Simulation summary

r2SCAN meta-GGA run on Si2Sb2H7 in P-1 finished: ΔH_f = 0.06 eV/atom
HSE06 hybrid DFT run on Ca4PbO5 in I4 finished: ΔH_f = -2.54 eV/atom
HSEsol run on Mg5Cd24GeSe30 in C2 finished: ΔH_f = -0.81 eV/atom
r2SCAN0 run on anatase-type ZrO2 in I41/amd finished: ΔH_f = -3.78 eV/atom; vs experiment: ZrO2 (phase not stated): formation enthalpy = -1101.3 kJ/mol (298 K)